Calculated properties

Crystal & Space group & Method & Result & lab value \\
\hline
LiZn2InS4 & I-42m & r²SCAN+rVV10 & crystallographic density D_x 3.82 g/cm^3; E_compound − E_competing phases 9 meV atom⁻¹; atomisation energy per atom 3.53 eV/atom & - \\
monoclinic InNbO4 & - & r²SCAN+rVV10 & crystallographic density D_x 6.27 g/cm^3; E_compound − E_competing phases -58 meV atom⁻¹; atomisation energy per atom 6.03 eV/atom & - \\
Zr3N & P6322 & r2SCAN & crystallographic density D_x 6.52 g/cm^3; E_compound − E_competing phases -3 meV atom⁻¹; atomisation energy per atom 6.50 eV/atom; total density of states (TDOS) at E_F 0.39 per eV per atom & - \\
NiCoS4 & P21/c & r2SCAN & crystallographic density D_x 4.63 g/cm^3; E_compound − E_competing phases 7 meV atom⁻¹; atomisation energy per atom 3.97 eV/atom; total density of states (TDOS) at E_F 0.16 per eV per atom & - \\
antimonselite (Sb2Se3) & - & r²SCAN+rVV10 & crystallographic density D_x 5.74 g/cm^3; E_compound − E_competing phases -51 meV atom⁻¹; atomisation energy per atom 3.03 eV/atom & density = 5.848 g/cm³, cohesive energy = 2.82 eV per atom (heats of formation) \\
FeAs2O6 & P-31m & r²SCAN+U & crystallographic density D_x 5.47 g/cm^3; E_compound − E_competing phases -22 meV atom⁻¹ & - \\
ErMg5Rh6 & Cmmm & r2SCAN & crystallographic density D_x 8.12 g/cm^3; E_compound − E_competing phases -1 meV atom⁻¹; total density of states (TDOS) at E_F 0.43 per eV per atom & - \\
Pb5Ti5O14 & P1 & r²SCAN+U & crystallographic density D_x 7.41 g/cm^3; E_compound − E_competing phases 108 meV atom⁻¹ & - \\
Sc3AlB4 & Pmmm & PBEsol & crystallographic density D_x 3.58 g/cm^3; E_compound − E_competing phases 33 meV atom⁻¹; total density of states (TDOS) at E_F 0.28 per eV per atom & - \\
TaNb3In2C2 & P3m1 & r2SCAN & crystallographic density D_x 9.40 g/cm^3; E_compound − E_competing phases 14 meV atom⁻¹; atomisation energy per atom 6.42 eV/atom; total density of states (TDOS) at E_F 0.41 per eV per atom & - \\
G-phase MnAl12 & - & r2SCAN & crystallographic density D_x 3.03 g/cm^3; E_compound − E_competing phases 3 meV atom⁻¹; atomisation energy per atom 3.63 eV/atom; total density of states (TDOS) at E_F 0.29 per eV per atom & - \\
Sr2MgReO6 & C2/m & r2SCAN & crystallographic density D_x 6.54 g/cm^3; E_compound − E_competing phases -32 meV atom⁻¹; atomisation energy per atom 5.68 eV/atom; total density of states (TDOS) at E_F 0.33 per eV per atom & - \\